Simulation summary

Q: What does r2SCAN give for substitutional Sn at the Al site of the Σ5 (310)[001] symmetric tilt grain boundary in CsCl-type RhAl (most compressed Al substitutional site, solute coverage 1/0.84 nm⁻²) (remark: not checked against measurements)?
A: The E_seg relative to a substitutional site in bulk RhAl (negative if bound) is -0.43 eV.

Q: What does PBEsol give for Cu-for-Rh substitution at the coincidence-site-lattice interface of RhAl(110) with O-terminated α-quartz SiO2(0001) (area per solute 1.25 nm², supercell with 10:6 surface cells, rotation angle 0°, in-plane strains in SiO2 of 0.9% and -1.1%) (remark: not checked against measurements; an idealized interface, with no sites tried inside the SiO2; the partner has distorted)?
A: The energy of the solute at its most stable segregation site minus that on a substitutional site in bulk RhAl is -2.75 eV.